{"compound": "Sr2Cu4ZnSi3", "space_group": "P-4m2", "system": "V(Si)⁰ center (5-fold site), cell size N_atoms = 30", "method": "DFT-r2SCAN", "average outward movement of the atoms coordinating the defect site [Å]": 0.394, "maximum host-atom displacement [Å]": 0.549}
{"compound": "In2Ga3P4As", "space_group": "Cm", "system": "neutral In-on-Ga antisite (site 1 of 3), 30-atom cell", "method": "DFT-r2SCAN", "average outward movement of the atoms coordinating the defect site [Å]": 0.137, "maximum host-atom displacement [Å]": 0.140}
{"compound": "Pb7S5SeTe", "space_group": "Cm", "system": "V(S)⁰ center (site 3 of 5), cell size N_atoms = 42", "method": "DFT-r2SCAN", "average outward movement of the atoms coordinating the defect site [Å]": -0.088, "maximum host-atom displacement [Å]": 0.185}
{"compound": "Au4Ag", "space_group": "I4/mmm", "system": "V(Au)⁰ center (next to 12 Au), cell size N_atoms = 25", "method": "DFT-r2SCAN", "average outward movement of the atoms coordinating the defect site [Å]": -0.054, "maximum host-atom displacement [Å]": 0.069}
{"compound": "Hf2CoAl8", "space_group": "P4/mmm", "system": "neutral Al vacancy (site 3 of 3), 33-atom cell", "method": "DFT-r2SCAN", "average outward movement of the atoms coordinating the defect site [Å]": -0.037, "maximum host-atom displacement [Å]": 0.344}
{"compound": "YCu4Ga8", "space_group": "C2/m", "system": "V(Cu)⁰ center, cell size N_atoms = 26", "method": "DFT-r2SCAN", "average outward movement of the atoms coordinating the defect site [Å]": -0.060, "maximum host-atom displacement [Å]": 0.129}
{"compound": "RbMg4Sb3", "space_group": "R-3m", "system": "V(Mg)⁰ center (3-fold site), cell size N_atoms = 32", "method": "DFT-r2SCAN", "average outward movement of the atoms coordinating the defect site [Å]": 0.058, "maximum host-atom displacement [Å]": 0.124}
{"compound": "MgAg2Ga5", "space_group": "Pbam", "system": "neutral Ag vacancy, 32-atom cell", "method": "DFT-PBEsol", "average outward movement of the atoms coordinating the defect site [Å]": -0.118, "maximum host-atom displacement [Å]": 0.902}
{"compound": "Hf3Zr3Ti2N8", "space_group": "Cm", "system": "V(N)⁰ center (next to 2 Hf, 2 Ti and 2 Zr), cell size N_atoms = 48", "method": "DFT-r2SCAN", "average outward movement of the atoms coordinating the defect site [Å]": 0.050, "maximum host-atom displacement [Å]": 0.078}
{"compound": "Y4BiTe3", "space_group": "Cmmm", "system": "V(Bi)⁰ center, cell size N_atoms = 32", "method": "DFT-r2SCAN", "average outward movement of the atoms coordinating the defect site [Å]": -0.395, "maximum host-atom displacement [Å]": 0.492}
{"compound": "Ti2RhNiSb2", "space_group": "R3m", "system": "V(Ni)⁰ center, cell size N_atoms = 24", "method": "DFT-r2SCAN", "average outward movement of the atoms coordinating the defect site [Å]": -0.111, "maximum host-atom displacement [Å]": 0.195}
{"compound": "LaPtAs", "space_group": "P63/mmc", "system": "neutral La vacancy (site 1 of 2), 36-atom cell", "method": "DFT-r2SCAN", "average outward movement of the atoms coordinating the defect site [Å]": -0.011, "maximum host-atom displacement [Å]": 0.111}